DFT-PBEsol predicts that a slab model of the (001) surface of ordered Zr$_{0.5}$Ti$_{0.5}$O$_{2}$ (approximately 8 Å in thickness, {001}-oriented in the parent tetragonal frame, selenium in place of the outermost oxygen) has an ionization energy of 6.20 eV. DFT-PBE predicts that the (11-20) surface of Ge3Si (P3m1) (5.9 Å film, hydrogen-capped) has an ionization energy of 5.01 eV. PBE+D3(BJ) predicts that a 2D slab of gallium(II) telluride (GaTe) (R3m, rhombohedral) (layer count 4) (remark: doubtful) has an ionization energy of 4.64 eV. Measurements on GaTe (C2/m) find an ionisation energy of 4.95 eV. HSE06@PBE predicts that a 2D slab of BiSbI$_{6}$ (R3, rhombohedral) (layer count 2) has an ionization energy of 6.54 eV. DFT-PBE gives VGaC2 (10-10) (P6_3mc, hexagonal) (11.4 Å thick) an ionization energy of 3.86 eV. SCAN predicts that a 2D slab of BiSbTe$_{3}$ has an ionization energy of 5.19 eV. PW91 predicts that ordered Sn$_{0.5}$Ge$_{0.5}$O$_{2}$(010) (Cmmm, orthorhombic) (t$_{film}$ = 6.6 Å) has an ionization energy of 7.61 eV. PW91 gives the (10$\bar{1}$0) surface of aluminium nitride (AlN) (t$_{film}$ = 8.1 Å) an ionization energy of 5.68 eV. As measured, AlN (P63mc) has an ionisation energy of 9.5 eV (air-exposed epitaxial film, unchanged after sputter and anneal, synchrotron ARUPS). DFT-PBEsol gives the (100) surface of aluminium niobate (AlNbO$_{4}$) (P2$_{1}$, monoclinic) (t$_{film}$ = 9.7 Å) an ionization energy of 7.51 eV. DFT-PBEsol gives ordered ZnS$_{0.5}$Se$_{0.5}$(010) (Pmc2$_{1}$, orthorhombic) (t$_{film}$ = 13.7 Å) an ionization energy of 5.76 eV. DFT (r2SCAN) gives CdCs$_{4}$AsP(11$\bar{2}$0) (R3m, rhombohedral) (t$_{film}$ = 9.3 Å) an ionization energy of 2.47 eV. DFT (LDA) gives a 2D slab of SbAsP$_{2}$ (P1, triclinic) (1-layer) (remark: doubtful) an ionization energy of 4.08 eV. HSEsol gives ordered AlP$_{0.5}$As$_{0.5}$(11$\bar{2}$0) (R3m, rhombohedral) (t$_{film}$ = 4.0 Å) an ionization energy of 6.35 eV. DFT-PBE gives CuAgBr$_{2}$(11$\bar{2}$0) (P3m1, trigonal) (t$_{film}$ = 4.2 Å) an ionization energy of 5.05 eV. r²SCAN+D3(BJ) gives a 2D slab of indium(II) sulfide (InS) (P$\bar{6}$m2, hexagonal) (1-layer) an ionization energy of 6.70 eV. DFT-PBE predicts that a sheet of Mo2Se3S (remark: doubtful) has an ionization energy of 5.27 eV. DFT-PBE predicts that NbNaO$_{2}$(11$\bar{2}$0) (P6$_{3}$/mmc, hexagonal) (t$_{film}$ = 4.5 Å) has an ionization energy of 2.70 eV. DFT (r2SCAN) predicts that Zn$_{3}$Cd$_{2}$MgO$_{6}$(100) (C2, monoclinic) (t$_{film}$ = 5.1 Å) has an ionization energy of 5.69 eV. DFT (r2SCAN) gives the (001) surface of hafnium dioxide (HfO$_{2}$) (Pbca, orthorhombic) (t$_{film}$ = 5.0 Å) an ionization energy of 7.66 eV. DFT (LDA) gives a 2D slab of PtSnS$_{2}$Se$_{2}$ (Pm, monoclinic) (layer count 2) (remark: doubtful: the k-points may have missed a band edge, or a crossing of bands) an ionization energy of 5.44 eV. HSE06@PBE predicts that the (100) surface of BaSeS3 (P21/m) (21.7 Å film) has an ionization energy of 5.27 eV. DFT-PBE predicts that WZ aluminium arsenide(11$\bar{2}$0) (t$_{film}$ = 12.1 Å) has an ionization energy of 5.39 eV. Experimentally, AlAs (F-43m) has an ionisation energy of 6 eV. DFT-PBEsol predicts that cubic strontium difluoride(311) (t$_{film}$ = 8.8 Å) has an ionization energy of 6.16 eV. In experiments on SrF2 (Fm-3m), the ionisation energy is 10.96 eV (printed as work function, counted from valence band top). DFT (r2SCAN) predicts that SnHfSr$_{2}$O$_{6}$(100) (I4/m, tetragonal) (t$_{film}$ = 11.5 Å) has an ionization energy of 6.30 eV.